Calculated properties

Calculations on (100) cleavage through a layer of substitutional Ga on Mo sites in molybdenum [Im-3m] (Ga coverage 2.52 atoms nm⁻² or 1 per 4 primitive 1×1 cells, no net cell charge, cleavage through a 1.58 Å interlayer gap) with r2SCAN+rVV10 on r2SCAN geometries (remark: the same calculation in r2SCAN missed its lab check; r2SCAN probably overstates the clean faces' magnetism) yield a change in relaxed work of separation per Ga atom (bulk-to-surface segregation energy, negative if embrittling) of -1.86 eV and a relative change in relaxed cleavage energy compared with the pristine crystal of -10.0 %.